Calculated properties

S2Se2SnZr (P-3m1), on the lattice of TiSnS2Se2; HSE06+D3; calculated band gap: 0.90 eV
LaMg2O6Ta (R-3), at 7.5 GPa; r²SCAN; calculated band gap: 4.88 eV
C12H12N2Te2 (P-1), at 3 GPa; r²SCAN+D3(BJ) (remark: doubtful: the cell isn't fully relaxed); calculated band gap: 1.32 eV
In2NbVO8 (P2), on the lattice of In2TaNbO8; HSE06; calculated band gap: 3.34 eV
Cu2Cr3SbS8 (R-3m); HSE12 (remark: doubtful); calculated band gap: 0.24 eV
Co3MoRuTi (R3m); PBEsol+DMFT; calculated band gap: 0.00 eV
AlCoIr (F-43m), spins up-up-down; r²SCAN; calculated band gap: 0.00 eV
Nb2W (P-1); LDA; calculated band gap: 0.00 eV